r-TiAl2 (+3% (001) biaxial strain) was studied in DFT-r2SCAN, where its unit cell dimension a equals 4.066 Å, its c equals 23.73 Å, its ρ equals 3.449 g/cm^3, its mean nearest-neighbor separation equals 2.743 Å, its smallest first-neighbour distance of titanium equals 2.747 Å and its largest Ti–ligand distance in the first coordination shell equals 3.013 Å. In the lab, unstrained TiAl2 (HfGa2 type, I41/amd) shows a = 3.976, c = 24.36 Å. In the lab, unstrained TiAl2 (I41/amd) shows a density of 3.512 g/cm³ (X-ray density).